Crystal, Space group, Functional, Remark, Energy of formation [eV/atom]
Sn3GeS8, P1, r²SCAN, -, -0.4
Hf2ZrAg, P4/mmm, GGA-PBEsol, -, -0.1
InAl5As6, C222, DFT-LDA, doubtful: it includes the strain energy of another functional's geometry, -0.4
LuScO2S, P4mm, WC, -, -3.1
Ca2RuRhGe2, P-4m2, PBEsol+SOC, doubtful: it includes the strain energy of another functional's geometry, -0.7
Si5Sn, I-4m2, r²SCAN, -, 0.1
MgYZn2Ga, I-4m2, r2SCAN+SOC, -, -0.4
ZrCoSi2, R-3m, PET-OMat-S (machine-learned potential), -, -0.7
LuSc3S3O4, Amm2, optB86b-vdW, doubtful: it includes the strain energy of another functional's geometry, -3.0
Mg3Sc4Ru, P4/mmm, HSE, -, -0.3
ZnAlBS4, I-4, GGA-PBEsol, -, -0.8
Ti3W5, C2, HSE, doubtful: it includes the strain energy of another functional's geometry, 0.0